| Crystal | Space group | System | Functional | Remark | Result |
|---|---|---|---|---|---|
| wurtzite Zn0.67Mg0.33O with Sr on 4.17% of the cation sites | - | stress-free, one quasi-random Zn30Mg16Sr2O48 cell, lowest unconstrained path found for polarization reversal in 48 formula units | r²SCAN+rVV10 | not checked against measurements | activation barrier for ferroelectric switching 54.4 meV per formula unit |
| the reaction Ni(tmeda)Cl2* → Ni(tmeda)Cl* + Cl* on Al/Ni-terminated NiAl(110) precovered with 3.0 CH3CH(CH2)CH3 per nm² | - | 1.64 nm² cell, tmeda: tetramethylethylenediamine | harmonic transition-state theory on r²SCAN+rVV10//rev-vdW-DF2 | the same calculation in rev-vdW-DF2 missed its lab check on clean surfaces' barriers; the barrier may be far too high, as the path may not begin at the reactant's lowest pose; any barrier to entering the layer is left out; may be too fast, as any rise to the separated fragments isn't counted; may be bound too weakly, as this method favours another spin | decadic logarithm of the reactive sticking coefficient at 300 °C in the absence of blocking by the layer 0.0 |
| amorphous indium-zinc oxide (1:2 In:Zn) | - | In atom (with a share of the trapped electrons; neighbours O at 2.07, 2.12, 2.21 and 2.25 Å; nearest metal Zn at 2.87 Å; 2.32 Å from the defect) at an O vacancy holding one H (charge -1; as H on metal; the missing O was bonded to 3 In and 1 Zn; nearest metals In at 2.2 Å, In at 2.2 Å, Zn at 2.3 Å, In at 2.3 Å and In at 3.1 Å) | r2SCAN meta-GGA | a learned potential made the glass; it may ionize in a larger cell; metals trap two of the electrons, and in HSE06 such forms are almost never as stable as charge +1 | change in s-orbital occupation in the atomic sphere relative to the same atom in the defect-free structure 0.06 |
| V₂N | #162 | Y_V center | r2SCAN meta-GGA | not checked against measurements | defect formation energy of dissolved Y, chemical potentials fixed by bulk Y and bulk V 2.35 eV |
| the reaction SiH2I2* → SiH2I* + I* on Si-terminated Mo3Si(110) precovered with 8.9 Cl per nm² | - | 1.35 nm² cell | RPBE//rev-vdW-DF2 | not checked against measurements; it may split as it lands; the layer rearranges into a higher form than its reference, and a lower one may exist | surface reaction energy ΔE, each adsorbate in its own cell 3.09 eV |
| a-In–Ga–Zn–O with cation ratio In:Ga:Zn = 3:2:1 | - | O atom (bonded to 1 In and 2 Ga; 3.70 Å from the defect) at interstitial H (charge -1; as a hydroxyl; nearest metals Ga at 2.4 Å, In at 2.8 Å, Zn at 2.9 Å, Zn at 3.0 Å and Ga at 3.6 Å) | r2SCAN meta-GGA | such values missed their lab check; a learned potential made the glass; it may ionize in a larger cell; metals trap two of the electrons, and in HSE06 such forms are almost never as stable as charge +1; includes a lasting rearrangement of the glass | NQCC C_Q for ¹⁷O 6.39 MHz; asymmetry parameter of the nuclear quadrupole interaction 0.47 |
| HfZrO4 | Pc | Sr on Hf's site, polar orthorhombic phase, Hf and Zr in alternate (001) planes, charge -1, spin 1/2, about C1 symmetry, nucleus: Hf with 7 O at 2.03 to 2.26 Å, 2.08 Å from the atom with the most spin | PBEsol on HSE06 geometries | this charge is never the stable one; the isotropic part lacks core polarization | isotropic component of the ¹⁷⁷Hf hyperfine tensor -18.3 MHz; ¹⁷⁷Hf anisotropic hyperfine parameter b (A∥ = a + 2b) -0.73 MHz |
| NbSi₂ | #180 | isolated 1.1 nm thick (0001) slab, number of atomic layers: 5, T: 300 K, transport axis: [112̄0] | PBEsol on rescaled r²SCAN geometries | not checked against measurements | width-normalised Sharvin conductance GSh/W 8.18 G₀/nm; area-normalized ballistic conductance 0.579 ×10¹⁵ S/m²; ballistic G/A as a fraction of the bulk value 1.61; fraction of bulk conductivity at the same constant scattering time 1.10 |
| 4H-SiC | P63mc | Be on C's site, 4H polytype, charge +3, spin 1/2, on the quasi-cubic site of C, about C1 symmetry, nucleus: Si with 3 C at 1.84 to 1.93 Å and 1 Be at 2.37 Å, 3.15 Å from the atom with the most spin | PBEsol on HSE06 geometries | - | spin density integrated over the atom's Voronoi cell 0.090 electrons |
| the reaction Pt(CH3)2(CO)2* → Pt(CH2)(CH3)(CO)2* + H* on Si-terminated PtSi(011) (axes b < a < c) precovered with 5.7 I per nm² | - | 1.58 nm² cell | RPBE//rev-vdW-DF2 | the surface itself rearranges; the reactant is unbound in this method, so this means little | forward activation barrier from the adsorbed reactant 3.66 eV |
| zinc-blende SiGe | - | Mn_Si center, an ordered alloy, charge -1, spin 2, about Cs symmetry, nucleus: Mn with 4 Ge at 2.46 to 2.52 Å, part of the defect and with the most spin | DD-PBE0 on HSE06 geometries | transition-metal guests' couplings missed their lab check; may be spin-contaminated; the orbital term is left out, and may be large | ⁵⁵Mn Fermi contact parameter -39.6 MHz; axial hyperfine constant b(⁵⁵Mn) (A∥ = A_iso + 2b) -8.79 MHz |
| α-Al₂O₃ | - | Pt_Al center, charge -1, spin 1, about C3 symmetry, nucleus: O with 3 Al at 1.79 to 1.92 Å and 1 Pt at 2.09 Å, 2.09 Å from the atom with the most spin, mean of 3 alike | r²SCAN on HSE06 geometries | - | ¹⁷O quadrupole coupling constant 2.33 MHz; spin density integrated over the atom's Voronoi cell 0.101 electrons |
| clean GaN(101̄0) surface | - | surface Ga atom (bonded to 3 N, and to O of the adsorbate; level with the adsorbate-free surface's top heavy atom; Ga-N 1.85 to 1.98 Å, Ga-adsorbate O 1.89 Å) beside reacted hexafluoroacetylacetone (enol) (split into C5HF6O2 (on Ga and N) and H (on N)), 1.01 nm⁻² coverage | HSE06 ΔSCF on r²SCAN+rVV10 geometries | its lab check passed, but had no case like this; other products may be lower | EB(Ga 2p3/2) − EB(substrate Ga 2p3/2) 0.06 eV |
| V-doped SiGe (F-43m, 7.3×10²⁰ cm⁻³, 3.12% of Si sites substituted) | - | non-SOC calculation, ordered alloy host at its undoped r2SCAN lattice constants, periodic neutral impurity array | HSE06 on r²SCAN geometries | this method missed its lab check | theoretical ΔEg on doping (host-like band edges) 0.067 eV |
| N_O defect in melt-quenched amorphous InGaZnO₄ (quench rate: 270 K/ps) | - | site: O, original neighbors: Ga 1.87 Å, Ga 1.92 Å, In 2.18 Å, Zn 2.22 Å, Fermi level: CBM, reference states: ½N₂ and ½O₂ | DD-PBE0 | a learned potential made the glass; not checked against measurements, and a related check on crystals missed; one site in one model; may include the glass's own relaxation | E^f (q = +1) 5.49 eV |
| α-cristobalite SiO₂(101) surface with 4.9 single silanol groups per nm² | - | C atom (in C2H3Cl2HfO2; bonded to 2 O and C) of the adsorbed product of the step O-HfCl3* + AcOH → O-HfCl2(OAc)* + HCl (earlier: HfCl4 binds at O-H and loses Cl as HCl), 0.61 nm⁻² coverage | HSE06 ΔSCF on r²SCAN+rVV10 geometries | its lab check passed, but had no case like this; the product may have lower forms; less sure, as electrons probably drifted into a level that the hole pulls down | C 1s core-level binding energy (CLBE, from the surface's pre-adsorption vacuum level, aligned to one measured peak) 295.29 eV |
| Ta in place of one Co atom in the top plane of the Co/Si-terminated CoSi2(110) surface | - | - | rev-vdW-DF2 | - | h_Ta above the clean-surface top atomic plane -0.05 Å; Ta offset from the lattice site 0.69 Å; closest tantalum–silicon contact distance 2.54 Å; Ta Bader charge 0.80 e; maximum host-atom displacement 0.87 Å |
| amorphous gallium-zinc oxide (1:2 Ga:Zn) | - | Zn atom (bonded to 4 O at 1.91 to 2.06 Å), undefected host, quenched structure no. 6 | r2SCAN meta-GGA | such values missed their lab check; a learned potential made the glass | nuclear quadrupole coupling constant C_Q of ⁶⁷Zn 22.1 MHz; asymmetry parameter of the nuclear quadrupole interaction 0.48 |
| baddeleyite-type HfO₂ | - | V_O–Lu_Hf, 3-coordinate O site, mean O–Hf bond length 2.08 Å, spin-only moments 0 μB (charge -1) and 1 μB (charge -2) | r2SCAN meta-GGA | the pair isn't bound at some charges; one charge would lose its carrier to a band; such values missed their lab check | lattice relaxation energy in charge state -1, starting from the relaxed structure of charge state -2 0.74 eV; Huang–Rhys factor in charge state -1, starting from the geometry of charge state -2 18; effective phonon energy ħΩ in charge state -1, along the -1/-2 configuration coordinate 32 meV; effective phonon energy ħΩ in charge state -2, along the -1/-2 configuration coordinate 29 meV |
| Y(OAc)₃ → Y(OAc)₂ + OAc (gas phase) | - | - | PBE0-D3(BJ)//ωB97X-D3(BJ) | not checked against measurements | dissociation energy at 0 K 5.87 eV |
| amorphous indium-gallium oxide (1:5 In:Ga) | - | O atom (bonded to 3 Ga; 3.60 Å from the defect) at an O vacancy holding one H (charge +1; as H on metal; the missing O was bonded to 1 In and 2 Ga; nearest metals Ga at 1.7 Å, Ga at 1.8 Å, In at 2.6 Å, Ga at 3.3 Å and In at 3.7 Å) | LAK on r²SCAN geometries | such values missed their lab check; a learned potential made the glass | NQCC C_Q for ¹⁷O 5.23 MHz |
| a free-standing (001) film of 6 cation layers cut from polar orthorhombic (Pca21) ZrO2 | - | polar axis c, 1×2 cell, with 2 × (OH⁻ added on the positive face and H⁺ added on the negative face), doped with 2 Sm for Zr and 1 O vacancy per 53 Å² cell, dopants in the outermost cation layer at the polarization's positive face | one-shot HSE06 on r²SCAN+rVV10 orbitals and geometries | the same calculation in r2SCAN+rVV10 missed its lab check; includes a lasting rearrangement of the host; the doped film is only metastable with the dopants in the middle; includes a rearrangement of a face with the dopants in the middle | segregation energy from the film center, negative if favorable -0.284 eV per Sm |
| monoclinic Ga₂O₃ | - | Be_Ga center, 4-coordinate Ga site, mean Ga–O bond length 1.84 Å, spin-only moments 2 μB (charge +1) and 1 μB (charge 0) | HSE06 hybrid DFT | the same atoms are lower as another defect; such energies were too low in their lab check | photon energy of vertical emission on electron capture at charge +1, if radiative 2.34 eV |
| dimerized Ge(100)-(2×1) with one terminal Ge-H bond per dimer atom | - | etch step (*Ge)2(*GeH)Ge• + CH3F(g) → (*Ge)2(*GeH)GeF + CH3(g) (the dangling bond taking F from CH3F), lateral cell size: 1.28 nm² | r²SCAN+rVV10 | - | ΔZPE‡ (relative to the adsorbed state) -0.11 eV; zero-point energy difference, transition state minus isolated reactants -0.09 eV; ZPE correction to the reactant adsorption energy 0.02 eV; ZPE correction to the reaction energy (separated reactants → separated products) -0.19 eV |